Calculated properties

r2SCAN meta-GGA run on ScRuIn in I4mm, (110) surface, 7.1 Å film finished: average nearest-neighbor distance ⟨d_NN⟩ = 2.692 Å, separation of the film's two opposite outermost atomic planes = 5.032 Å, closest atom–atom distance = 2.563 Å